crystal & symmetry & case & theory & remark & result \\
\hline
GaN/In$_{0.125}$Al$_{0.375}$Ga$_{0.5}$N heterojunction, (10−10) orientation, at the in-plane lattice constant of GaN & - & - & HSE06 with spin–orbit coupling & the electron barrier from the first layer into the second missed its lab check & band offset CBM(In$_{0.125}$Al$_{0.375}$Ga$_{0.5}$N) − CBM(GaN) 0.023 eV \\
monoclinic HfO$_{2}$ & P2$_{1}$/c & defect pair of W at the Hf position and an O self-interstitial & r2SCAN & - & binding energy of the complex (positive if bound) for ($\mathrm{W_{Hf}}$-$\mathrm{O_{i}}$) (q = +4) from $\mathrm{W_{Hf}}$ (q = +2) + $\mathrm{O_{i}}$ (q = +2) -0.85 eV \\